Computed values

the product complex of the gas-phase protolysis Sb(N(CH3)2)3 + CH3OH → Sb(N(CH3)2)2(CH3O) + HN(CH3)2, singlet | ωB97X-D3(BJ) | hydrogen–nitrogen distance for the bond that the reaction forms: 1.01 Å | Mayer bond order (MBO) of the H–N bond created during the reaction: 0.96
dissociation of adsorbed CF4 into adsorbed CF3 and F on Rh(100) | RPBE//rev-vdW-DF2 (remark: the program warned about an electronic state) | transition-state energy relative to the adsorbed reactant: 1.86 eV | ETS − E(gas-phase reactant): 1.94 eV
wurtzite zinc(II) oxide [#186], substitutional Ir impurity at the Zn site (Ir_Zn), net spin 0 μB at charge +3 and 1 μB at charge +2 | r²SCAN + one-dimensional multiphonon theory with HSE06 coupling (remark: one charge would lose its carrier to a band; the repulsion is overstated; such values missed their lab check badly, and real capture can be far faster) | hole trapping cross-section at 300 K, direct multiphonon mechanism, trap charge +2 before capture: 2e-24 cm²
fluorinated monoclinic HfO2(001), with 7.6 bridging F per nm², then modified (added HF: 0.9 per nm²), recoil ejection of HfF3 from the surface, kick along the outward normal to the group HfF3 as a whole with ligands that it shared with its neighbours, which has 4 Hf-O and 2 F-Hf bonds to the surface and whose Hf lies 1.74 Å below the highest atom, 1.06 nm² cell at 0 K | r²SCAN+rVV10 on r²SCAN geometries (remark: not checked against measurements) | single-point removal energy of neutral HfF3 with no geometry optimization: 14.46 eV
wurtzite AlN [P63mc], Sc on Al's site next to interstitial N, charge +2, spin 1/2, about Cs symmetry, nucleus: N with 1 N at 1.18 Å, 1 Al at 1.93 Å and 1 Sc at 2.34 Å, part of the defect and with the most spin, mean of 2 alike | r²SCAN on HSE06 geometries (remark: in a test radical the isotropic part was over 25% off the all-electron value) | a_iso(¹⁴N): 22.7 MHz | dipolar hyperfine coupling T of ¹⁴N (A∥ = A_iso + 2T): 22.6 MHz
reactant complex of the gas-phase addition MoO2Br2 + SiH3N(CH3)2 → MoO(N(CH3)2)(SiH3O)Br2, singlet | PW6B95-D3(BJ)//ωB97X-D3(BJ) (remark: not checked against measurements) | H_rel (298 K, separated reactants as zero): -54.8 kJ mol⁻¹
InF3(01-12), reaction In(tfac)2* + F* → In vacancy + InF(tfac)2(g) (tfac = trifluoroacetylacetonate) at a top In atom (originally bonded to 6 F), 1.17 nm² cell | RPBE//r²SCAN+rVV10 (remark: not checked against measurements; a state may be metastable) | etch product desorption energy: 0.89 eV
gaseous Co(allyl), name: (allyl)cobalt | B2GP-PLYP-D3(BJ)//ωB97X-D3(BJ) (remark: not checked against measurements; a ground state's spin is unsure; an electronic state is unsure; this method's vertical and adiabatic electronic energies are in an impossible order, so at least one is poor) | adiabatic electron affinity (AEA): 0.05 eV
single Y impurity in porous organosilicate glass (SiCOH) with methyl groups numbering two-thirds of the Si atoms, charge +2, mean over cells' lowest sites | DFT (r2SCAN) (remark: this method missed its lab check; the glass is a bond-switching model) | distance between Y and the closest atom: 2.27 Å
polar orthorhombic (Pca21) Hf0.25Zr0.75O2 with Ti on 3.12% of the cation sites, stress-free, one quasi-random Zr24Hf7TiO64 cell, uniform polarization reversal with the polar and spacer layers swapping roles | DFT (r2SCAN) (remark: not checked against measurements) | energy of the polarization-reversed state with respect to the starting state, for a fixed dopant arrangement: 0.9 meV per formula unit | switched charge density along c divided by two (Ps): 50.8 μC cm⁻²
Si dangling-bond defect of the Si_2O≡Si type near the interface of HfO2 on Si(001), 0.6 Å into the Si from interface 2, the lower (001) face of Si against HfO2, total charge 0, reaction: Si• + H2O → Si-OH + H | hybrid DFT (HSE06) (remark: one path at one site in one model; the released atom ends up bonded, not free; an end point may not be fully relaxed; more than one step, with one saddle converged; not checked against measurements) | apparent reaction barrier measured from the isolated neutral dangling bond and gaseous H2O: 0.71 eV
a shorted capacitor of polar (Pca21) Hf0.5Zr0.5O2 (111) between Rh(111) electrodes, 6 cation planes thick, ordered alloy, fcc Rh strained to fit the film, abrupt single-domain model, polarization counted from cubic fluorite, with 1/2 N added for each outermost cation at its top interface, polarized toward the top interface, at the interface that the polarization points away from | r²SCAN+rVV10 (remark: not checked against measurements) | N_contacts/A for O(film)–Rh(electrode): 11.0 per nm² | min. contact length (film O to electrode Rh): 1.97 Å | mean contact distance between the film's oxygen and the electrode's rhodium atoms: 2.17 Å | N_contacts/A for Zr(film)–Rh(electrode): 17.7 per nm² | min. contact length (film Zr to electrode Rh): 2.91 Å | mean contact distance between the film's zirconium and the electrode's rhodium atoms: 3.45 Å
reaction Ti(N(CH3)2)3Cp(g) + [AlCl3]2(g) + 3 H2(g) → TiAl(s) + AlCp(g) + 3/2 HN(CH3)2(g) + 3/2 CH3NCH2(g) + 6 HCl(g) | r²SCAN+rVV10//rev-vdW-DF2 (remark: this method missed its lab check, putting depositions too far uphill) | E_elec(products) − E_elec(reactants): 12.25 eV | Gibbs reaction energy at 200 °C, all gases at 1 bar each: 8.32 eV | Gibbs reaction energy at 300 °C, all gases at 1 bar each: 7.55 eV | Gibbs reaction energy at 400 °C, all gases at 1 bar each: 6.79 eV
clean Si(111)-(2×2) adatom–rest-atom surface, O atom (in C5H7O2; bonded to C, and to Si of the surface; one of 2 alike) of reacted acetylacetone (enol) (split into C5H7O2 (on Si) and H (on Si)), coverage 0.65 per nm² | r²SCAN on r²SCAN+rVV10 geometries (remark: the real surface's full reconstruction is left out; other products may be lower) | initial-state Bader charge of O (no core hole): -1.36 e | CLS_max − CLS_min for O 1s over like atoms (initial state): 0.07 eV
amorphous Ga-Zn oxide (Ga:Zn = 1:2), O atom (bonded to 1 Ga and 3 Zn; 3.79 Å from the defect) at an O vacancy (charge +2; the missing O was bonded to 1 Ga and 3 Zn; nearest metals Zn at 2.1 Å, Zn at 2.3 Å, Zn at 2.5 Å, Ga at 3.1 Å and Zn at 3.3 Å) | LAK on r²SCAN geometries (remark: such values missed their lab check; a learned potential made the glass; includes a lasting rearrangement of the glass) | ¹⁷O C_Q: -2.30 MHz
surface reaction NH3* + F* → NH2* + HF* on an Si/Ti-terminated C54-TiSi2(131) slab in the a < b < c axis setting | harmonic transition-state theory on rev-vdW-DF2 (remark: this method missed its lab check on barriers) | common logarithm of the rate constant of the forward reaction in s⁻¹ per site, at 200 °C and unit coverages: -5.7 | common logarithm of the rate constant of the forward reaction in s⁻¹ per site, at 300 °C and unit coverages: -2.4 | common logarithm of the rate constant of the forward reaction in s⁻¹ per site, at 400 °C and unit coverages: -0.1 | base-10 logarithm of the per-site reverse rate constant in s⁻¹ at 300 °C and unit coverages: 11.5